First-principles data

Calculations on TlLaSSe in R3m with DFT (r2SCAN) yield a volume of 30.9 Å³ per atom.
Calculations on AlIn2Sc4N7 in R3m with DFT (r2SCAN) (remark: doubtful) yield a lattice thermal conductivity along the c axis at 300 K of 6.656 W/(m K).